Calculations on a substitutional silicon impurity at the hafnium site in monoclinic hafnium(IV) oxide (most favourable atomic arrangement for each defect charge) with HSE06 (remark: not checked against measurements) yield a relaxation volume in charge state 0 of -0.2 Å3, a slope of the defect formation energy versus biaxial strain in the (001) plane (tensile positive) for charge state 0 of 86 meV/% and a strain derivative of the defect formation energy under uniaxial tension along [100], charge state 0 of -35 meV/%.

Calculations on a suspended (110)-oriented film, 1.14 nm in thickness, of NiSi2 (nickel disilicide) (space group #225) (6 ML, T = 300 K, I ∥ [1-10]) with r²SCAN (remark: not checked against measurements) yield a width-normalised Sharvin conductance G_Sh/W of 4.81 G₀/nm, a ballistic conductance normalised to cross-sectional area of 0.327 ×10¹⁵ S/m², an area-normalized ballistic conductance relative to bulk of 0.592 and a conductivity relative to bulk at the same constant relaxation time of 0.570.

Calculations on an In atom (with a share of the trapped electrons; neighbours O at 2.20, 2.21, 2.22, 2.30 and 2.45 Å; nearest metal Ga at 2.71 Å; 1.98 Å from the defect) at an O vacancy (charge 0; the missing O was bonded to 1 In, 1 Ga and 2 Zn; nearest metals Ga at 1.5 Å, In at 2.0 Å, Zn at 2.1 Å, Zn at 2.8 Å and Zn at 2.9 Å) in a-In–Ga–Zn–O with cation ratio In:Ga:Zn = 5:1:6 with r²SCAN (remark: a learned potential made the glass) yield a change in s-orbital occupation in the atomic sphere relative to the same atom in the defect-free structure of 0.11.

With r2SCAN+rVV10, we obtain for a short-circuited capacitor of orthorhombic Pca2_1 Hf0.5Zr0.5O2(001) with NbN(001) electrodes (8 cation planes thick, ordered alloy, rock-salt NbN strained to fit the film, abrupt single-domain model, polarization counted from cubic fluorite, planes counted from the interface that the polarization points away from) (remark: not checked against measurements; the electrode is strained by up to 6.6%; the film became distorted at an interface) an avg. cation Bader charge, cation plane no. 7 of 2.67 e and an avg. cation Bader charge, cation plane no. 8 of 2.45 e.

With DD-r2SCAN, we obtain for a substitutional palladium dopant in elemental silicon-I (most favourable atomic arrangement for each defect charge) (remark: the spin is unsure) a lowest principal elastic dipole moment at charge -1 and E_F = E_v (positive sign: defect expands the lattice) of -8.3 eV, a middle eigenvalue of the elastic dipole tensor, charge state -1, E_F at the valence band maximum (positive for lattice expansion) of -2.4 eV and a P_1 in the -1 charge state for E_F = E_v (elastic dipole principal values ordered P_1 ≥ P_2 ≥ P_3, positive for dilatation of the crystal) of 7.0 eV.

Calculations on MoF4 on β-Mo2N(001) with both Mo and N atoms in the terminating layer with detailed balance with unit sticking on r2SCAN+rVV10//rev-vdW-DF2 (remark: the same calculation in rev-vdW-DF2 missed its lab check on binding energies; may include the slab's own magnetism) yield a log10(k_d/s⁻¹) for desorption at 200 °C of -42.2, a log10(k_d/s⁻¹) for desorption at 300 °C of -31.3 and a log10(k_d/s⁻¹) for desorption at 400 °C of -23.8.

Calculations on an interstitial O2 molecule in amorphous Ga-Zn oxide (Ga:Zn = 1:1) (charge 0, as a triplet O2 molecule, with O bonded to no metal, and O bonded to Zn at 2.39 Å) with r²SCAN (remark: a learned potential made the glass) yield an oxygen–oxygen bond length of 1.212 Å, a largest harmonic vibrational wavenumber with only the defect atoms free to move of 1524 cm^-1 and an average partial charge of that oxygen from Bader analysis of -0.07 e.

With HSE06-D3(BJ) on r2SCAN+rVV10 geometries, we obtain for an antiparallel bilayer of PtS2 on H-MoTe2 in AbA CbA stacking (anion positions in capital letters, lowest plane first, strained to remove the lattice mismatch) (remark: not checked against measurements; sensitive to the layer spacing, which this method didn't relax) a total energy referenced to the AbA BaC-stacked structure of 3.76 meV per unit cell.